{"formula": "CsLaIn2I6", "sg": "R3", "case": "Cd atom occupying an In lattice site (site 1 of 2), Cd doping level: 12.5%", "xc": "r2SCAN meta-GGA", "total magnetic moment per cell [μB]": 1, "maximum spin magnetic moment on a single atom [μB]": 0.464}
{"formula": "AgI", "sg": "P6_3mc", "case": "neutral I vacancy (site 2 of 2), simulation box of 32 atoms", "xc": "DFT (PBEsol)", "remark": "doubtful: the moment doesn't fit the electron count, so bands are partly filled on this k-mesh", "total magnetic moment per cell [μB]": 0.556, "maximum spin magnetic moment on a single atom [μB]": 0.044}